LaLuO3 [Pnma] by LDA -> static relative permittivity (at 0 K) 29.1
the (11-24)[1-100] symmetric tilt grain boundary in hcp Hf by PBEsol + Landauer transport (remark: the same calculation in r2SCAN missed its lab check; may include another fault beside the boundary; a lower structure may exist; may depend on the cell's size; the boundary is a wide layer) -> RA 3.25 fΩ m², mean electron reflection probability 65.1 %, ballistic Landauer conductance per unit area 0.2004 ×10¹⁵ S/m²
amorphous InGaZnO4 of low density (5.53 g/cm³), In atom (bonded to 5 O; 2.68 Å from the defect) at an O vacancy holding two H (charge +2; as one H on metal and a hydroxyl; the missing O was bonded to 1 In, 1 Ga and 1 Zn; nearest metals Zn at 1.9 Å, In at 2.1 Å, Ga at 2.7 Å, Zn at 3.4 Å and Zn at 3.4 Å) by r2SCAN (remark: such values missed their lab check, which had only other elements; a learned potential made the glass) -> C_Q(¹¹⁵In) 386 MHz, ηQ 0.59
amorphous HfO2 with 6.7 OH per 100 Å² of surface, reaction [C2H3O2]* + HfCp(NMe2)3 → NMe2* + [C2H3O2]Hf(C5H5)(NMe2)2* (HfCp(NMe2)3 = (cyclopentadienyl)tris(dimethylamido)hafnium) at a full inhibitor layer of acetic acid (bound by AcOH + OH* → C2H3O2* + H2O; 6.7 per nm²), less one molecule per cell,, 1.19 nm² cell, gas at 10 Pa by transition-state theory on HSE06-D3(BJ)//r²SCAN+rVV10 (remark: not checked against measurements; one patch of a glass that a learned potential made; the product can fall back, so it assumes a further step that takes 1 s; with estimated vibrations) -> log10 of the net turnover frequency in s⁻¹ at 150 °C, neglecting competing reactions -34.9, log10 of the net turnover frequency in s⁻¹ at 250 °C, neglecting competing reactions -32.1, log10 of the net turnover frequency in s⁻¹ at 350 °C, neglecting competing reactions -30.2
(CH3)2NNH2* → N(CH3)2* + NH2* on Ir(111) precovered with 9.7 F atoms/nm², 1.03 nm² cell by RPBE//rev-vdW-DF2 (remark: the barrier may be too low, as DFT didn't follow the whole path) -> intrinsic activation energy of the surface step, from the adsorbed reactant 0.90 eV, Ea,rev (from separately adsorbed products) 1.08 eV, transition-state destabilization relative to the clean surface, both energies referenced to the gas (positive = less stable) -1.03 eV
a bilayer of α-In2Se3-type Ga2S3 (fourfold side up) on α-In2Se3-type Ga2S3 (fourfold side down) in AbBcA BaCcB stacking, sites lettered from the bottom, anions in capitals by LDA (remark: not checked against measurements) -> E_VBM − E_vac (top side) -5.350 eV, CBM energy referenced to the top-surface vacuum level -3.790 eV
hydroxylated m-ZrO2(-111) with 4.5 bridging OH/nm², reaction O-H* + MoO2Cl2 → O-MoO2Cl* + HCl at a full inhibitor layer of ethanol (bound by EtOH + OH* → C2H5O* + H2O; 4.5 per nm²), less one molecule per cell,, 1.33 nm² cell, gas at 10 Pa by transition-state theory on rev-vdW-DF2//r²SCAN+rVV10 (remark: not checked against measurements; a higher saddle may lie on the way; an unconfirmed saddle; with estimated vibrations) -> Arrhenius activation energy at 400 °C, relative to the adsorbed state 0.35 eV, log k (base 10, k in s⁻¹) for the surface reaction from the adsorbed state at 400 °C 10.6, log10 of the reaction probability at 400 °C 0.0
orthorhombic Hf2P [Pnnm, no. 58] by rev-vdW-DF2 -> cell volume per atom 18.3 Å^3/atom